Computed values

[HSEsol] Ag₈In₈Te₇Se₈S (C2): volume = 29 Å³ per atom